Computed values

We ran LDA on r2SCAN+rVV10 geometries on a vacancy of O at the 180° domain wall on (100) in polar orthorhombic (Pca21) HfO2 (with the tetragonal pattern reversed and the polar layers in register, charge 0, defect at (0.25, 0.75, 0.25) of the non-polar parent's cell, 3-fold O site, one defect per 51 Å² of wall, wall moving with oxygen crossing the cation plane) (remark: not checked against measurements; the wall slides freely from some places) and found that its maximum cumulative energy rise as the domain wall passes the defect, easier direction is 0.454 eV and its maximum cumulative energy rise as the domain wall passes the defect, harder direction is 0.478 eV. We ran r2SCAN+rVV10 on an interstitial O at the 180° domain wall on (010) in polar orthorhombic (Pca21) Hf0.5Zr0.5O2 (tetragonal distortion in antiphase across a Pbca-like boundary, polar layers not offset, cation planes alternating along the c axis, net charge -2, defect at nonpolar parent coordinates (0.5, 0, 1), 53 Å² of boundary per defect, boundary motion with O traversing the cation plane) (remark: not checked against measurements; the defect partly reverses its neighbours; the defect changes its form as the wall passes; a layer can be half reversed, so the wall's places are only nominal; the extra O can hold its layer partly reversed; a lower path may be missing; uncorrected for its images' field, which can attract the wall) and found that its maximum cumulative energy rise as the domain wall passes the defect, easier direction is 0.967 eV and its maximum cumulative energy rise as the domain wall passes the defect, harder direction is 0.981 eV. We ran r2SCAN+rVV10 on a proton bound to O at the head-to-tail 90° domain wall on (101) in tetragonal PbTiO3 (net defect charge +1, site x = 0.5, y = 0.5, z = 0 in the nonpolar parent's cell, 89 Å² of domain boundary per defect) (remark: not checked against measurements; the periodic cell distorts the wall's potential step; uncorrected for its images' field, which can attract the wall; a lower bound) and found that its maximum cumulative energy rise as the domain wall passes the defect, easier direction is 0.175 eV and its maximum cumulative energy rise as the domain wall passes the defect, harder direction is 0.204 eV. We ran HSE06 on r2SCAN+rVV10 geometries on wurtzite GaN with Sc on an Ga site paired with a vacant N site at the 180° domain wall on (10-10) (IDB* zigzag inversion boundary, net charge +1 on the defect, crystal coordinates (0.333, 0.667, 0) and (-0.333, 0.333, 0) in the non-polar parent cell, defect density on the wall 1 per 99 Å², wall moving as a whole flat front) (remark: not checked against measurements; uncorrected for its images' field, which can attract the wall) and found that its maximum cumulative energy rise as the domain wall passes the defect, easier direction is 3.818 eV and its maximum cumulative energy rise as the domain wall passes the defect, harder direction is 3.837 eV. We ran HSE06 on r2SCAN+rVV10 geometries on a co-substituted B/Sc pair on two Al sites at the 180° ferroelectric domain wall parallel to (11-20) in wurtzite AlN (armchair inversion domain wall kept flat as it moves, net defect charge 0, positions (0.333, 0.667, 0) and (-0.667, -0.333, 0) in the non-polar parent unit cell, 107 Å² of wall per defect pair) (remark: not checked against measurements) and found that its maximum cumulative energy rise as the domain wall passes the defect, easier direction is 2.271 eV, its maximum cumulative energy rise as the domain wall passes the defect, harder direction is 2.271 eV and its total barrier to moving the same area of domain wall with no defect present is 2.017 eV. We ran r2SCAN on r2SCAN+rVV10 geometries on aluminum replacing hafnium paired with a vacancy of oxygen at the 180-degree domain wall on (010) in polar orthorhombic (Pca21) HfO₂ (tetragonal mode preserved across the wall, polar layers in registry, charge state +1, defect pair at (0, 0, 0) and (-0.25, -0.25, -0.25) in the nonpolar parent cell, 3-fold coordinated O site, one pair per 53 Å² of wall, wall motion with O remaining inside its cation tetrahedron) (remark: not checked against measurements; the defect partly reverses its neighbours; the wall slides freely from some places; only estimated from the clean wall's barrier; uncorrected for its images' field, which can attract the wall) and found that its maximum cumulative energy rise as the domain wall passes the defect, easier direction is 1.168 eV and its maximum cumulative energy rise as the domain wall passes the defect, harder direction is 1.817 eV. When an Y_Al + O_N complex at the (11-20)-plane 180° domain wall in wurtzite AlN (armchair inversion domain wall kept flat as it moves, net defect charge +1, positions (0.333, 0.667, 0) and (-0.333, 0.333, 0) in the non-polar parent unit cell, 107 Å² of wall per defect pair) is calculated with HSE06 on r2SCAN+rVV10 geometries (remark: not checked against measurements; uncorrected for its images' field, which can attract the wall), the maximum cumulative energy rise as the domain wall passes the defect, easier direction is 2.141 eV and the maximum cumulative energy rise as the domain wall passes the defect, harder direction is 2.182 eV. We ran PBEsol on r2SCAN+rVV10 geometries on lanthanum replacing hafnium paired with a vacancy of oxygen at the 180-degree domain wall on (100) in polar orthorhombic (Pca21) HfO₂ (tetragonal mode preserved across the wall, polar layers in registry, charge state +1, defect pair at (0, 0, 0) and (0.25, -0.25, -0.25) in the nonpolar parent cell, 3-fold coordinated O site, one pair per 51 Å² of wall, wall motion with O remaining inside its cation tetrahedron) (remark: not checked against measurements; the wall slides freely from some places; the fixed cell favours places midway through a step; depends on the cell's width; uncorrected for its images' field, which can attract the wall) and found that its maximum cumulative energy rise as the domain wall passes the defect, easier direction is 0.480 eV and its maximum cumulative energy rise as the domain wall passes the defect, harder direction is 1.265 eV. When F dopant on the O site at the 180° (100) domain wall in orthorhombic Pca2_1 HfO₂ (with the tetragonal pattern reversed and the polar layers in register, charge +1, defect at (0.25, 0.75, 0.25) of the non-polar parent's cell, 3-fold O site, one defect per 51 Å² of wall, wall moving with oxygen crossing the cation plane) is calculated with r2SCAN+rVV10 (remark: not checked against measurements; the wall slides freely from some places; uncorrected for its images' field, which can attract the wall), the maximum cumulative energy rise as the domain wall passes the defect, easier direction is 0.407 eV and the maximum cumulative energy rise as the domain wall passes the defect, harder direction is 0.409 eV. When Y in place of Zr paired with a vacancy of O at the 180° domain wall on (010) in polar orthorhombic (Pca21) ZrO2 (with the tetragonal pattern kept and the polar layers in register, charge +1, defect at (0, 0, 0) and (-0.25, -0.25, -0.25) of the non-polar parent's cell, 3-fold O site, one defect per 54 Å² of wall, wall moving with oxygen staying in its cation tetrahedron) is calculated with HSE06 on r2SCAN+rVV10 geometries (remark: not checked against measurements; the defect's form is only metastable; the wall slides freely from some places; only estimated from the clean wall's barrier; uncorrected for its images' field, which can attract the wall), the maximum cumulative energy rise as the domain wall passes the defect, easier direction is 1.128 eV and the maximum cumulative energy rise as the domain wall passes the defect, harder direction is 1.166 eV. When the La-for-Hf substitution at a (011)-plane 90° domain wall with head-to-tail polarization in the Pca2_1 phase of Hf₀.₅Zr₀.₅O₂ (a twin that exchanges b and c, by the operation (a,c,b), cations ordered in planes that alternate along a, charge -1, defect at (0, 0, 0) of the non-polar parent's cell, one defect per 75 Å² of wall, wall moving with oxygen staying in its cation tetrahedron) is calculated with PBEsol on r2SCAN+rVV10 geometries (remark: not checked against measurements; the periodic cell distorts the wall's potential step; the wall slides freely from some places; uncorrected for its images' field, which can attract the wall), the maximum cumulative energy rise as the domain wall passes the defect, easier direction is 0.277 eV and the maximum cumulative energy rise as the domain wall passes the defect, harder direction is 0.445 eV. We ran r2SCAN+rVV10 on a co-substituted Mg/Hf pair on two Al sites at the 180° ferroelectric domain wall parallel to (11-20) in wurtzite AlN (armchair inversion domain wall kept flat as it moves, net defect charge 0, positions (0.333, 0.667, 0) and (-0.333, 0.333, -0.5) in the non-polar parent unit cell, 107 Å² of wall per defect pair) (remark: not checked against measurements) and found that its maximum cumulative energy rise as the domain wall passes the defect, easier direction is 2.084 eV, its maximum cumulative energy rise as the domain wall passes the defect, harder direction is 2.125 eV and its total barrier to moving the same area of domain wall with no defect present is 2.042 eV. When an B_Al + O_N complex at the (11-20)-plane 180° domain wall in wurtzite AlN (armchair inversion domain wall kept flat as it moves, net defect charge +1, positions (0.333, 0.667, 0) and (-0.333, 0.333, 0) in the non-polar parent unit cell, 107 Å² of wall per defect pair) is calculated with r2SCAN on r2SCAN+rVV10 geometries (remark: not checked against measurements; uncorrected for its images' field, which can attract the wall), the maximum cumulative energy rise as the domain wall passes the defect, easier direction is 2.613 eV and the maximum cumulative energy rise as the domain wall passes the defect, harder direction is 2.829 eV. When aluminum replacing zirconium paired with a vacancy of oxygen at the 180-degree domain wall on (010) in polar orthorhombic (Pca21) ZrO₂ (Pbca-type wall reversing the tetragonal pattern but keeping polar-layer registry, q = +1 complex involving a 3-coordinate O site, at (0, 0, 0) and (0.25, -0.25, -0.25) in the paraelectric parent cell, one per 54 Å² of wall, switching path with O going through the cation plane) is calculated with r2SCAN+rVV10 (remark: not checked against measurements; the defect partly reverses its neighbours; a lower path may be missing; a well on the path isn't counted; uncorrected for its images' field, which can attract the wall), the maximum cumulative energy rise as the domain wall passes the defect, easier direction is 1.145 eV and the maximum cumulative energy rise as the domain wall passes the defect, harder direction is 1.591 eV. We ran r2SCAN+rVV10 on a vacancy of Al paired with O in place of N at the 180° domain wall on (21-30) in wurtzite AlN (an IDB* with a kink every 2½ cells, whose step moves those kinks, charge -2, defect at (0.333, 0.667, 0) and (-0.333, 0.333, 0) of the non-polar parent's cell, one defect per 82 Å² of wall) (remark: not checked against measurements; uncorrected for its images' field, which can attract the wall) and found that its maximum cumulative energy rise as the domain wall passes the defect, easier direction is 1.676 eV and its maximum cumulative energy rise as the domain wall passes the defect, harder direction is 1.771 eV. We ran HSE06 on r2SCAN+rVV10 geometries on a vacancy of O at the 180° domain wall on (100) in polar orthorhombic (Pca21) ZrO2 (with the tetragonal pattern kept and the polar layers in register, charge +2, defect at (0.25, 0.75, 0.25) of the non-polar parent's cell, 3-fold O site, one defect per 51 Å² of wall, wall moving with oxygen staying in its cation tetrahedron) (remark: not checked against measurements; the defect changes its form as the wall passes; a layer can be half reversed, so the wall's places are only nominal; the wall slides freely from some places; the fixed cell favours places midway through a step; depends on the cell's width; uncorrected for its images' field, which can attract the wall) and found that its maximum cumulative energy rise as the domain wall passes the defect, easier direction is 0.651 eV and its maximum cumulative energy rise as the domain wall passes the defect, harder direction is 0.662 eV. When an Mg_Al + O_N complex at the (21-30)-plane 180° domain wall in wurtzite AlN (an IDB* broken by a kink at every 2.5 cells, which steps forward by shifting these kinks along, carrying one defect of charge 0 on every 82 Å² of wall, placed at (0.333, 0.667, 0) and (-0.333, 0.333, 0) in the cell of the non-polar parent) is calculated with r2SCAN+rVV10 (remark: not checked against measurements), the maximum cumulative energy rise as the domain wall passes the defect, easier direction is 1.237 eV, the maximum cumulative energy rise as the domain wall passes the defect, harder direction is 1.270 eV and the total barrier to moving the same area of domain wall with no defect present is 1.025 eV. We ran PBEsol on r2SCAN+rVV10 geometries on Si dopant on the Hf site at the 180° (100) domain wall in orthorhombic Pca2_1 Hf₀.₅Zr₀.₅O₂ (tetragonal pattern unchanged across the wall, polar layers unshifted, cations ordered in alternating planes ⊥ c, charge q = 0, defect position (0, 0, 0) in nonpolar parent-cell coordinates, wall area 51 Å²/defect, non-crossing wall motion (each O stays in its own cation tetrahedron)) (remark: not checked against measurements; the defect partly reverses its neighbours; the wall slides freely from some places; the fixed cell favours places midway through a step; depends on the cell's width) and found that its maximum cumulative energy rise as the domain wall passes the defect, easier direction is 0.619 eV and its maximum cumulative energy rise as the domain wall passes the defect, harder direction is 0.635 eV. When paired Sc_Al substituents at the 180° DW on (10-10) in wz-AlN (IDB* zigzag inversion boundary, net charge 0 on the defect, crystal coordinates (0.333, 0.667, 0) and (-0.667, -0.333, 0) in the non-polar parent cell, defect density on the wall 1 per 93 Å², wall moving as a whole flat front) is calculated with PBEsol on r2SCAN+rVV10 geometries (remark: not checked against measurements), the maximum cumulative energy rise as the domain wall passes the defect, easier direction is 2.947 eV, the maximum cumulative energy rise as the domain wall passes the defect, harder direction is 2.970 eV and the total barrier to moving the same area of domain wall with no defect present is 2.868 eV. When the Mn_Ti–V_O defect complex at the 180° (100) domain wall in tetragonal PbTiO₃ (a and b fixed to the SrTiO₃ lattice, charge state 0, defect pair at (0.5, 0.5, 0.5) and (0.5, 0.5, 0) in the nonpolar parent cell, wall area 65 Å² per pair, wall kept planar during motion) is calculated with PBEsol on r2SCAN+rVV10 geometries (remark: not checked against measurements; the defect partly reverses its neighbours; the wall slides freely from some places), the maximum cumulative energy rise as the domain wall passes the defect, easier direction is 0.429 eV and the maximum cumulative energy rise as the domain wall passes the defect, harder direction is 0.614 eV. When Nb-doped tetragonal PbTiO₃ (Nb on the Ti site at a head-to-tail 90° (101) domain wall) (net defect charge +1, site x = 0.5, y = 0.5, z = 0.5 in the nonpolar parent's cell, 89 Å² of domain boundary per defect) is calculated with r2SCAN+rVV10 (remark: not checked against measurements; the periodic cell distorts the wall's potential step; uncorrected for its images' field, which can attract the wall; a lower bound), the maximum cumulative energy rise as the domain wall passes the defect, easier direction is 0.115 eV and the maximum cumulative energy rise as the domain wall passes the defect, harder direction is 0.165 eV. When Si dopant on the Hf site at the 180° (100) domain wall in orthorhombic Pca2_1 HfO₂ (unflipped tetragonal distortion, zero polar-layer shift across the wall, q = 0, defect at x = 0.5, y = 0, z = 0.5 of the nonpolar parent cell, areal density 1/(51 Å²) on the wall, wall migration with oxygen remaining in the same tetrahedral hole) is calculated with HSE06 on r2SCAN+rVV10 geometries (remark: not checked against measurements; the wall slides freely from some places; the fixed cell favours places midway through a step; depends on the cell's width; a well on the path isn't counted), the maximum cumulative energy rise as the domain wall passes the defect, easier direction is 1.546 eV and the maximum cumulative energy rise as the domain wall passes the defect, harder direction is 1.546 eV. When N in place of O at the head-to-tail 90° domain wall on (011) in polar orthorhombic (Pca21) HfO2 (a twin that exchanges b and c, by the operation (a,c,b), charge -1, defect at (0.25, 0.75, 0.25) of the non-polar parent's cell, O site 3-fold in one domain and 4-fold in the other, one defect per 74 Å² of wall, wall moving with oxygen staying in its cation tetrahedron) is calculated with r2SCAN+rVV10 (remark: not checked against measurements; the periodic cell distorts the wall's potential step; the wall slides freely from some places; uncorrected for its images' field, which can attract the wall), the maximum cumulative energy rise as the domain wall passes the defect, easier direction is 0.147 eV and the maximum cumulative energy rise as the domain wall passes the defect, harder direction is 0.568 eV. We ran LDA on r2SCAN+rVV10 geometries on the Ce-for-Hf substitution at a (011)-plane 90° domain wall with head-to-tail polarization in the Pca2_1 phase of HfO₂ (b–c twin boundary via (a,c,b), defect with q = 0 at (0, 0, 0) in nonpolar parent coordinates, areal defect density 1/(74 Å²), boundary migrates with O remaining in the same cation tetrahedron) (remark: not checked against measurements; the wall slides freely from some places) and found that its maximum cumulative energy rise as the domain wall passes the defect, easier direction is 0.208 eV and its maximum cumulative energy rise as the domain wall passes the defect, harder direction is 0.281 eV. We ran r2SCAN on r2SCAN+rVV10 geometries on Si dopant on the Zr site at the 180° (100) domain wall in orthorhombic Pca2_1 ZrO₂ (with the tetragonal pattern reversed and the polar layers in register, charge 0, defect at (0, 0, 0) of the non-polar parent's cell, one defect per 51 Å² of wall, wall moving with oxygen crossing the cation plane) (remark: not checked against measurements; the defect partly reverses its neighbours; the wall slides freely from some places; a well on the path isn't counted) and found that its maximum cumulative energy rise as the domain wall passes the defect, easier direction is 0.876 eV and its maximum cumulative energy rise as the domain wall passes the defect, harder direction is 0.908 eV. We ran r2SCAN+rVV10 on Fe-doped tetragonal PbTiO₃ (Fe on the Ti site at a head-to-tail 90° (101) domain wall) (net defect charge -1, site x = 0.5, y = 0.5, z = 0.5 in the nonpolar parent's cell, 89 Å² of domain boundary per defect) (remark: not checked against measurements; the periodic cell distorts the wall's potential step; uncorrected for its images' field, which can attract the wall; a lower bound) and found that its maximum cumulative energy rise as the domain wall passes the defect, easier direction is 0.088 eV and its maximum cumulative energy rise as the domain wall passes the defect, harder direction is 0.094 eV. We ran HSE06 on r2SCAN+rVV10 geometries on Y dopant on the Hf site at the 180° (010) domain wall in orthorhombic Pca2_1 HfO₂ (with the tetragonal pattern kept and the polar layers in register, at -1% biaxial strain across the polar axis, charge -1, defect at (0, 0, 0) of the non-polar parent's cell, one defect per 53 Å² of wall, wall moving with oxygen staying in its cation tetrahedron) (remark: not checked against measurements; uncorrected for its images' field, which can attract the wall) and found that its maximum cumulative energy rise as the domain wall passes the defect, easier direction is 0.389 eV and its maximum cumulative energy rise as the domain wall passes the defect, harder direction is 0.459 eV. When Sc in place of Zr at the 180° domain wall on (010) in polar orthorhombic (Pca21) ZrO2 (with the tetragonal pattern kept and the polar layers in register, charge -1, defect at (0, 0, 0) of the non-polar parent's cell, one defect per 54 Å² of wall, wall moving with oxygen staying in its cation tetrahedron) is calculated with HSE06 on r2SCAN+rVV10 geometries (remark: not checked against measurements; the wall slides freely from some places; uncorrected for its images' field, which can attract the wall), the maximum cumulative energy rise as the domain wall passes the defect, easier direction is 0.196 eV and the maximum cumulative energy rise as the domain wall passes the defect, harder direction is 0.200 eV. We ran HSE06 on r2SCAN+rVV10 geometries on Ce dopant on the Hf site at the 180° (100) domain wall in orthorhombic Pca2_1 Hf₀.₅Zr₀.₅O₂ (with the tetragonal pattern reversed and the polar layers in register, cations ordered in planes that alternate along c, charge 0, defect at (0, 0, 0) of the non-polar parent's cell, one defect per 51 Å² of wall, wall moving with oxygen crossing the cation plane) (remark: not checked against measurements; the wall slides freely from some places) and found that its maximum cumulative energy rise as the domain wall passes the defect, easier direction is 0.352 eV and its maximum cumulative energy rise as the domain wall passes the defect, harder direction is 0.399 eV. When Ta in place of Hf paired with N in place of O at the 180° domain wall on (010) in polar orthorhombic (Pca21) Hf0.5Zr0.5O2 (with the tetragonal pattern kept and the polar layers in register, cations ordered in planes that alternate along c, charge 0, defect at (0, 0, 0) and (0.25, -0.25, 0.25) of the non-polar parent's cell, 3-fold O site, one defect per 53 Å² of wall, wall moving with oxygen staying in its cation tetrahedron) is calculated with r2SCAN on r2SCAN+rVV10 geometries (remark: not checked against measurements; the wall slides freely from some places), the maximum cumulative energy rise as the domain wall passes the defect, easier direction is 0.287 eV and the maximum cumulative energy rise as the domain wall passes the defect, harder direction is 0.685 eV. When aluminum replacing hafnium paired with a vacancy of oxygen at the 180-degree domain wall on (010) in polar orthorhombic (Pca21) Hf₀.₅Zr₀.₅O₂ (tetragonal pattern: kept, polar layers: in register, cation order: alternating planes along c, defect charge: +1, positions in nonpolar parent cell: (0, 0, 0) and (-0.25, -0.25, 0.25), O site coordination: 3, wall area per defect: 53 Å², wall motion path: O stays in its cation tetrahedron) is calculated with r2SCAN on r2SCAN+rVV10 geometries (remark: not checked against measurements; the wall slides freely from some places; only estimated from the clean wall's barrier; uncorrected for its images' field, which can attract the wall), the maximum cumulative energy rise as the domain wall passes the defect, easier direction is 1.241 eV and the maximum cumulative energy rise as the domain wall passes the defect, harder direction is 1.373 eV. When an Sc_Al + O_N complex at the (21-30)-plane 180° domain wall in wurtzite AlN (an IDB* broken by a kink at every 2.5 cells, which steps forward by shifting these kinks along, carrying one defect of charge +1 on every 82 Å² of wall, placed at (0.333, 0.667, 0) and (-0.333, 0.333, 0) in the cell of the non-polar parent) is calculated with PBEsol on r2SCAN+rVV10 geometries (remark: not checked against measurements; uncorrected for its images' field, which can attract the wall), the maximum cumulative energy rise as the domain wall passes the defect, easier direction is 1.178 eV and the maximum cumulative energy rise as the domain wall passes the defect, harder direction is 1.182 eV.